DFT results

r2SCAN+rVV10 predicts that PdRb3Br6 (P2_1/c) has an avg. Bader charge (Rb) of 0.85 e, an avg. Bader charge (Pd) of 0.72 e and an avg. Bader charge (Br) of -0.54 e.
r2SCAN gives La2Ni3Zn2 (C2/m) an avg. Bader charge (La) of 1.35 e, an avg. Bader charge (Ni) of -0.73 e and an avg. Bader charge (Zn) of -0.26 e.
r2SCAN gives Ga4ZnRh3Y2 (P-4m2) an avg. Bader charge (Y) of 1.77 e, an avg. Bader charge (Rh) of -1.24 e, an avg. Bader charge (Zn) of 0.03 e and an avg. Bader charge (Ga) of 0.04 e.
r2SCAN gives CaBa14Na21N6 (C2/m) an avg. Bader charge (Na) of -0.24 e, an avg. Bader charge (Ba) of 1.05 e, an avg. Bader charge (Ca) of 1.41 e and an avg. Bader charge (N) of -1.85 e.
r2SCAN+rVV10 predicts that HfCu2Ba2Se5 (C2/m) has an avg. Bader charge (Ba) of 1.43 e, an avg. Bader charge (Cu) of 0.36 e, an avg. Bader charge (Hf) of 2.08 e and an avg. Bader charge (Se) of -1.13 e.
r2SCAN gives Ir2Rh3V3 (Immm) an avg. Bader charge (V) of 1.20 e, an avg. Bader charge (Rh) of -0.76 e and an avg. Bader charge (Ir) of -0.65 e.
r2SCAN predicts that Co16Ta6Ge7 (Fm-3m) has an avg. Bader charge (Ta) of 1.17 e, an avg. Bader charge (Co) of -0.34 e and an avg. Bader charge (Ge) of -0.22 e.
r2SCAN gives Ca7Sb3N2 (Cmmm) an avg. Bader charge (Ca) of 1.38 e, an avg. Bader charge (Sb) of -1.89 e and an avg. Bader charge (N) of -2.01 e.